Simulation summary

crystal; system; theory; remark; ΔE_form, H2(g) reference [eV]; adsorption energy difference from the bare surface (positive if weaker) [eV]
atomic H adsorbed on Mo(110) precovered with 5.3 C per nm²; 1.12 nm² cell; rev-vdW-DF2; "this method missed its lab check on clean surfaces; the surface itself rearranges; the layer rearranges into a lower form than its reference"; -0.86; -0.16